DFT results

Compound, Symmetry, Case, Functional, Remark, Result
bimolecular gas-phase insertion step SiH2 + SiH2(CH3)2 → CH3SiH(CH3)SiH3, -, -, transition-state theory with Eckart tunneling on PW6B95-D3(BJ)//ωB97X-D3(BJ), "the same calculation in ωB97M-V missed its lab check on rates; in ωB97M-V at 300 °C it's limited by collisions, so only an upper bound; a lower saddle may exist; overstated, as the saddle lies below the reactants; may be far slower at low pressure", "log10 of the rate constant in cm³ molecule⁻¹ s⁻¹ (100 °C, high-pressure limit) -9.3; log10 of the rate constant in cm³ molecule⁻¹ s⁻¹ (200 °C, high-pressure limit) -9.3; log10 of the rate constant in cm³ molecule⁻¹ s⁻¹ (300 °C, high-pressure limit) -9.2; log10 of the rate constant in cm³ molecule⁻¹ s⁻¹ (400 °C, high-pressure limit) -9.2"
4H-SiC, -, "manganese substituting for carbon, 4H polytype, quasi-cubic (k) C site, charge +2, 3 unpaired electrons, Mn relaxed off the site, like an interstitial beside a vacancy, no free-carrier scattering, 1e20 defects/cm³, averaged over directions", HSE06 (partly with r2SCAN force constants) + T-matrix and Boltzmann transport, "the same calculation in r2SCAN missed its lab check on dopants that give free carriers; the defect's scattering is probably a little low; leaves out scattering by the defect's spin or reorientation; from a small supercell, whose images affect the defect strongly", lattice thermal conductivity at 300 K (with only the defect's force-constant change) 178 W/(m K)
HF attack on a Sn(OH)3-OSn(OH)3 cluster representing SnO2 with Sn–O bond rupture in aqueous medium, -, "no further explicit waters, etchant at 1 mol/L, a path on which the metal first binds the new group", PBE0-D3(BJ)/SMD//B3LYP-D4, "this method missed its lab check; the change with temperature is unreliable; the metal has fewer neighbors than in many solids, so may react far more easily than its film; the metal may hold too few waters; ωB97M-V's barriers on metals are below measured ones; forms with a further bridge, which can be much lower, were left out", "log10 of the Eyring rate per bond in s⁻¹ (80 °C, 1 mol/L of etchant) 4.0"
amorphous InGaZnO4 (cooled at 3 K/ps), -, "O atom (bonded to 2 In, 1 Ga and 1 Zn; 3.11 Å from the defect) at interstitial H (charge -1; as H on metal; nearest metals Zn at 1.8 Å, In at 1.9 Å, Zn at 2.5 Å, In at 3.4 Å and Zn at 3.5 Å)", HSE06 on r2SCAN geometries, such values missed their lab check; a learned potential made the glass; usually not the lowest form at this charge; includes a lasting rearrangement of the glass, quadrupole coupling C_Q of ¹⁷O -1.16 MHz
3R-Ta2CS2, R-3m, r2SCAN structure, r2SCAN + Boltzmann transport with a constant mean free path, "this method missed its lab check; without dispersion, so weakly bound layers or chains may lie too far apart; the bands' parts of the mean Hall coefficient nearly cancel, so unequal scattering could change even its sign; so anisotropic that a polycrystal's value can lie far from the mean; numerically unsure, as it hardly conducts in one direction", apparent carrier density from the size of the mean Hall coefficient at 295 K 6.03 ×10²² cm⁻³
amorphous In-Ga oxide (In:Ga = 1:2), -, "Ga atom (bonded to 4 O; 3.09 Å from the defect) at interstitial H (charge -1; as H on metal; nearest metals In at 1.8 Å, Ga at 2.1 Å, Ga at 3.1 Å, Ga at 3.4 Å and Ga at 3.7 Å)", DFT (r2SCAN), such values missed their lab check; a learned potential made the glass; usually not the lowest form at this charge, quadrupole coupling C_Q of ⁷¹Ga -21.8 MHz; field-gradient asymmetry η 0.83
gaseous Ga(OH2), -, name: aquagallium, ωB97X-D3(BJ), -, Ga-O distance 2.458 Å
gaseous SbHCl2, -, name: dichlorohydridoantimony, binary-encounter-Bethe (BEB) theory on Hartree-Fock orbitals with an ωB97M-V threshold, not checked against measurements, "electron-impact ionization rate coefficient (Maxwellian electrons, kT = 2 eV) 2.5e-16 m³/s; electron-impact ionization rate coefficient (Maxwellian electrons, kT = 3 eV) 2.2e-15 m³/s; electron-impact ionization rate coefficient (Maxwellian electrons, kT = 5 eV) 1.5e-14 m³/s; electron-impact ionization rate coefficient (Maxwellian electrons, kT = 10 eV) 8e-14 m³/s"
gas-phase dissociation GaMe(AsH3) → GaMe + AsH3, -, -, ωB97M-V//ωB97X-D3(BJ), not checked against measurements, bond dissociation energy at 0 K 0.08 eV
uncovered (111) face of CoSi2 with a terminal silicon–cobalt–silicon trilayer, -, "surface Si atom (bonded to 3 Co and 2 Si, and to C of the adsorbate; 0.1 Å below the adsorbate-free surface's top heavy atom) beside intact adsorbed CF3COOH, coverage 0.91 per nm²", RPBE ΔSCF on r2SCAN+rVV10 geometries, "its lab check passed, but had no case like this; at best metastable, as a reacted form is lower", "core-level Si 2p3/2 binding energy (from the Fermi level, calibrated to one measured line) 99.35 eV; core-level Si 2p3/2 binding-energy shift (relative to the substrate's own line) -0.14 eV"
gaseous In(CF3)2⁺, -, "singlet, cation of: bis(trifluoromethyl)indium", ωB97X-D3(BJ), -, In-C distance (center to ligand) 2.200 Å; C-In-C angle 180 degrees
"gaseous (N,N'-diisopropylacetamidinato)copper dimer ([Cu(iPr-amd)]2)", -, "C atom (bonded to 3 H and C; C-C 1.53 Å; one of 8 alike), isolated molecule", r2SCAN on r2SCAN+rVV10 geometries, -, "Bader charge of C (ground state) 0.09 e; Bader charge of C (with the core hole, counting its charge) -1.05 e"
gaseous BBr⁻, -, "doublet, anion of: boron monobromide", ωB97X-D3(BJ), -, Hirshfeld charge on the B atom -0.59 e; Hirshfeld charge on the Br atom -0.41 e; Hirshfeld spin population on the B atom 0.87; Hirshfeld spin population on the Br atom 0.13
CHOH adsorbed on Si-terminated Mo5Si3(110), -, -, rev-vdW-DF2, this method missed its lab check, "formation energy (against CH4(g), H2O(g) and H2(g)) 1.41 eV"
β-Si3N4(0001) with 6.0 Cl and 6.0 NH per nm², -, "band of the antisymmetric Si-N stretch of NH bonded to two Si (mixed with the bend of NH bonded to two Si; motion of the slab's own bonds; 9 modes per cell), 1.5 nm² cell", rev-vdW-DF2, -, mean length of the stretching bonds 1.701 Å
an O vacancy near the interface of amorphous Al2O3 on amorphous In3GaZn2O8, -, "5.2 Å into the amorphous Al2O3 from interface 1, total charge +1, reaction: H in the O vacancy → the vacancy + H on a nearby anion", r2SCAN + transition-state theory with a kT/h prefactor, one path at one site in one model; not checked against measurements, log10 of the zero-point-corrected forward rate per second (at 125 °C) -30.5; log10 of the zero-point-corrected forward rate per second (at 400 °C) -12.5; log10 of the zero-point-corrected reverse rate per second (at 125 °C) -1.6; log10 of the zero-point-corrected reverse rate per second (at 400 °C) 4.6